Computed values

Q: What does DFT-r2SCAN give for trigonal Ag2NbO3 (silver niobium oxide) (space group P31m)?
A: The formation enthalpy is -1.60 eV per atom.

Task: estimate the DFT-r2SCAN result for PdNbO4 (space group Pnna).
Answer: formation enthalpy -1.82 eV per atom

Task: estimate the r2SCAN+rVV10 result for TiO2(CO2) (space group R-3m).
Answer: formation enthalpy -2.21 eV per atom

Task: estimate the DFT-r2SCAN result for hexagonal Ti2Nb7MoTe12S4 (space group P-6m2).
Answer: formation enthalpy -0.75 eV per atom

Q: What does DFT-r2SCAN give for monoclinic LiMn2Pd3 intermetallic (space group C2/m)?
A: The formation enthalpy is -0.50 eV per atom.

Q: What does DFT-r2SCAN give for triclinic Hf2SiO6 (space group P-1)?
A: The formation enthalpy is -3.52 eV per atom.

Task: estimate the DFT-r2SCAN result for tetragonal Mg2ZrCr intermetallic (space group P4/nmm) (non-spin-polarized).
Answer: formation enthalpy 0.12 eV per atom

Task: estimate the DFT-r2SCAN result for monoclinic LiY2VN4 (lithium yttrium vanadium nitride) (space group C2) (non-spin-polarized).
Answer: formation enthalpy -1.34 eV per atom

Q: What does DFT-r2SCAN give for cubic CoNi2Cu intermetallic (space group Fm-3m)?
A: The formation enthalpy is 0.09 eV per atom.

Task: estimate the DFT-r2SCAN result for SrInO2(NO2) (space group P-1).
Answer: formation enthalpy -1.66 eV per atom

Q: What does DFT-HSE06 give for orthorhombic GaRuO4 (gallium ruthenium oxide) (space group P2_12_12)?
A: The formation enthalpy is -1.30 eV per atom.

Q: What does r2SCAN+rVV10 give for tetragonal Cu3Sb2 (copper antimonide) (space group I4/mmm)?
A: The formation enthalpy is 0.04 eV per atom.